formula; system; method; remark; ¹⁷O quadrupolar coupling constant C_Q [MHz]
a-InGaZnO4; "O atom (bonded to 1 In and 2 Ga; to 1 In, 2 Ga and 1 Zn without the defect; 2.75 Å from the defect) at an O vacancy holding two H (charge 0; as two H on metals; the missing O was bonded to 1 In, 1 Ga and 1 Zn; nearest metals Ga at 1.9 Å, Zn at 2.3 Å, In at 2.5 Å, Ga at 2.8 Å and Ga at 3.1 Å)"; HSE06 on r2SCAN geometries; "such values missed their lab check; a learned potential made the glass; includes a lasting rearrangement of the glass"; 3.48